Nb3Bi (P4/nmm) was studied in r2SCAN meta-GGA, where its net magnetization equals 0.00 μB per atom.